Simulation summary

crystal & method & remark & ΔG$_{ads}$ (harmonic approximation, 200 °C, 10 Pa) [eV] & ΔG$_{ads}$ (harmonic approximation, 300 °C, 10 Pa) [eV] & ΔG$_{ads}$ (harmonic approximation, 400 °C, 10 Pa) [eV] \\
\hline
MoCp(CO)2(NO) adsorbed on Mo(111) & RPBE//rev-vdW-DF2 & the same calculation in rev-vdW-DF2 missed its lab check on binding energies & -1.14 & -0.80 & -0.47 \\